First-principles data

At the r2SCAN meta-GGA level, CsKCu₂C₄ (No. 123) (+1% biaxial strain in the (001) plane) shows an average volume per atom of 26.4 Å3/atom.
According to DFT-LDA, CaCoS₂O₈ (No. 12) (spins parallel) has an average volume per atom of 11.5 Å3/atom.